Crystal & System & Functional & Remark & Fermi level above the amorphous InGaZnO$_{4}$ VBM at which charge states +1 and 0 have equal formation energy [eV] \\
\hline
oxygen vacancy with adjacent nitrogen substitution (2 N for 2 O) close to the interface of amorphous SiO$_{2}$ on amorphous InGaZnO$_{4}$ (model 2) & 3.2 Å deep in a-InGaZnO$_{4}$, measured from interface 1 & TASK & one site in one model; a metastable level in HSE06; the glass itself may hold the carrier; a nearby site is lower; a lower state of another sort isn't counted; includes a wider rearrangement of the stack; the same calculation in HSE06 missed its lab check & 0.71 \\
an O vacancy with added S near the interface of amorphous Al2O3 on amorphous InGaZnO4 & 0.4 Å into the amorphous Al2O3 from interface 2 & TASK & one site in one model; a metastable level in HSE06; the glass itself may hold the carrier; a nearby site is lower; a lower state of another sort isn't counted; includes a wider rearrangement of the stack; the same calculation in HSE06 missed its lab check & 0.44 \\